Calculated properties

Calculations on a sheet of HfZrSe4 with DFT-LDA yield an electron affinity (EA) of 5.4 eV. With PW91, we obtain for an atomically thin sheet of Sn₂NBr (+1.6% in-plane uniaxial strain perpendicular to the shortest lattice vector) an electron affinity (EA) of 4.8 eV. Calculations on an atomically thin sheet of CdBr₂ (cadmium dibromide) with revPBE+D3(BJ) yield an electron affinity (EA) of 3.7 eV. With rVV10, we obtain for an atomically thin sheet of GaIn₅Se₆ (remark: doubtful) an electron affinity (EA) of 4.7 eV. With DFT-LDA, we obtain for a sheet of Hf2Ti2S4TeSe3 (+1.5% uniaxial strain along a shortest lattice vector) (remark: doubtful) an electron affinity (EA) of 5.6 eV. With GGA-PBE, we obtain for an atomically thin sheet of SnPbO₂ (in-plane uniaxial ε = +2%, ⊥ shortest lattice translation, other dimensions kept constant) an electron affinity (EA) of 2.3 eV. Calculations on an atomically thin sheet of TiZrHfS₆ with GGA-PBEsol yield an electron affinity (EA) of 5.5 eV. With PBEsol+D3(BJ), we obtain for an atomically thin sheet of GaInSSe (uniaxial strain ε_xx = -1%, x ∥ shortest lattice vector) (remark: doubtful) an electron affinity (EA) of 4.2 eV.